LaPd2Zn2 intermetallic [I4/mmm, no. 139] by LDA -> density of states N(E) averaged over approximately EF ± 0.2 eV 0.481 states/eV per atom
Ag4CuNiSn2 intermetallic [Pm, no. 6] by BLYP (remark: doubtful: it relaxed to a cell whose proportions differ from the given one's by over 8%) -> density of states N(E) averaged over approximately EF ± 0.2 eV 0.394 states/eV per atom
Sc3ZrAu2 intermetallic [P4/mmm, no. 123] by HSE06 -> density of states N(E) averaged over approximately EF ± 0.2 eV 0.667 states/eV per atom
Y2SbO2 [I4/mmm] by BEEF-vdW -> density of states N(E) averaged over approximately EF ± 0.2 eV 0.139 states/eV per atom
Hf3SSeTe4 [P3m1, no. 156] by r²SCAN+D3(BJ) -> density of states N(E) averaged over approximately EF ± 0.2 eV 0.143 states/eV per atom
V2IrNi2Si4 [P3m1], -2% uniaxial strain along [0001] by r²SCAN -> density of states N(E) averaged over approximately EF ± 0.2 eV 0.454 states/eV per atom, spin polarisation near the Fermi level -0.69 %, maximum local spin moment 0.912 μB
In2Ga2SbTe3 [Imm2, no. 44] by HSE06 -> density of states N(E) averaged over approximately EF ± 0.2 eV 0.279 states/eV per atom
Ti3S4Te2 [P-3m1, no. 164], -1.5% biaxial strain in the (0001) plane by mBEEF -> density of states N(E) averaged over approximately EF ± 0.2 eV 0.362 states/eV per atom
HfCuSi2 [P4/nmm] by r²SCAN -> density of states N(E) averaged over approximately EF ± 0.2 eV 0.363 states/eV per atom, modulus of rigidity (Hill average) 96.88 GPa, VRH Young's modulus 237.0 GPa, c11 254.9 GPa, c12 98.52 GPa, c13 95.85 GPa
Pt4MgGa5 [Cm], +2% uniaxial strain along [001], other dimensions held by HSE06 -> density of states N(E) averaged over approximately EF ± 0.2 eV 0.223 states/eV per atom, E_strain 4.254 meV per atom, tension-positive uniaxial stress 3.935 GPa
Ir2SnPb7 intermetallic [Cm, no. 8], +1.5% biaxial strain in the (001) plane by r²SCAN -> density of states N(E) averaged over approximately EF ± 0.2 eV 0.435 states/eV per atom, E_strain 4.979 meV per atom, mean in-plane normal stress in the tension-positive convention 1.889 GPa
Ta8Li intermetallic [I4/mmm, no. 139] by r²SCAN -> density of states N(E) averaged over approximately EF ± 0.2 eV 1.006 states/eV per atom
Ti7Bi [I4/mmm], -1.5% biaxial strain in the (110) plane by LDA -> density of states N(E) averaged over approximately EF ± 0.2 eV 1.388 states/eV per atom
ReMoPAs3 [Cm, no. 8] by HSE06 -> density of states N(E) averaged over approximately EF ± 0.2 eV 0.383 states/eV per atom
LaTiPt2Ge2 [P-3m1] by WC -> density of states N(E) averaged over approximately EF ± 0.2 eV 0.646 states/eV per atom
Al2Ga2N3As [P3m1, no. 156], -2.4% uniaxial strain along [0001] by r²SCAN -> density of states N(E) averaged over approximately EF ± 0.2 eV 0.077 states/eV per atom, E_strain 5.821 meV per atom, tension-positive uniaxial stress -5.644 GPa